DFT results

## monoclinic HfO2 in P2_1/c, Sr incorporated on the Hf sublattice paired with H in an interstitial position, charge 0, spin 1/2, about C1 symmetry, nucleus: Hf with 7 O at 2.03 to 2.28 Å, 3.91 Å from the atom with the most spin
PBEsol on HSE06 geometries results
remark: this charge is never the stable one; the isotropic part lacks core polarization
A_iso(¹⁷⁷Hf): 4.66 MHz
axial part (A∥ − A_iso)/2 of the ¹⁷⁷Hf hyperfine tensor: 3.91 MHz

## wurtzite AlN, antisite N on the Al sublattice, charge +3, Cs symmetry, local vibrational mode: the 2nd highest of 2
HSE06 at r2SCAN's lattice results
harmonic vibrational wavenumber: 1053 cm-1